Calculated properties

r2SCAN+SOC predicts that C26H20O4 (P-1) has a r2SCAN Eg w/ SOC of 4.15 eV. r2SCAN+rVV10 gives KLiCdS2 (C2/m) a computed energy gap of 2.42 eV.